First-principles data

r2SCAN gives a neutral Ru(Zr) center in ZrRuPdGa (space group I-4m2, no. 119) (32-site supercell) a N(E) within ~0.4 eV of EF of 0.436 states/eV per atom.
r2SCAN+D3(BJ) gives Hf₂TiTe₆ (space group P-31m, no. 162) an average volume per atom of 29.4 A^3/atom.
HSE06 gives a C(O) center in ilmenite-type MgTiO₃ (sublattice concentration 1/24) a lattice parameter a of 5.061 Å, a c-axis length of 14.00 Å, an average nearest-neighbor distance at the 4-coordinate dopant site of 2.157 Å and a relative change in mean atomic volume of 1.447 %.
HSE06 predicts that Mn₂GeBr₆ (space group C2/m, no. 12) has a computed widest band gap in the vicinity of the Fermi level of 3.717 eV, a computed ε(lowest unoccupied) − ε(highest occupied) of 3.717 eV and a largest on-site spin moment of 4.563 μB.
GFN1-xTB (tight binding) gives SnPbSi6C4Ge4 (space group Amm2) an average volume per atom of 17.1 A^3/atom.
r2SCAN gives the (100) surface of Ta5Pt (space group Cmmm) (10.0 Å film) an avg. NN distance rNN of 2.694 Å, a slab thickness between the outermost nuclei of 8.227 Å and a separation of the closest pair of atoms of 2.562 Å.
HSE06 predicts that a Si(As) center (site 1 of 2) in In₂Al₃PAs₄ (space group I-4m2, no. 119) (sublattice concentration 1/12) (remark: doubtful: it includes the strain energy of another functional's geometry) has a ΔE_sub of 2.25 eV.
PBEsol predicts that O substituting for P (site 2 of 2) in Al2NP (space group P3m1) (1 in 8) has a ΔE_sub of -3.68 eV.
HSE06 predicts that the (11-20) surface of Ga3AlAs3Sb (space group R3m) (6.1 Å film) has an avg. NN distance rNN of 2.470 Å, a slab thickness between the outermost nuclei of 4.946 Å and a separation of the closest pair of atoms of 2.424 Å.
PBEsol gives Ti₃AlO (space group Cmcm, no. 63) a N(E) within ~0.4 eV of EF of 0.630 states/eV per atom.
r2SCAN predicts that an In(V) center in Rb₂VCl₅Br (space group I4mm, no. 107) (sublattice concentration 1/4) has a lattice parameter a of 7.136 Å, a c-axis length of 10.17 Å, an average nearest-neighbor distance at the 6-coordinate dopant site of 2.554 Å and a relative change in mean atomic volume of 2.255 %.
GAM predicts that a neutral Mg vacancy (site 1 of 3) in Mg3CdZn3O7 (space group R3m) (42-atom cell) (remark: doubtful: the moment doesn't fit the electron count, so bands are partly filled on this k-mesh) has a net spin magnetic moment per cell of 1.885 μB and a largest on-site spin moment of 0.405 μB.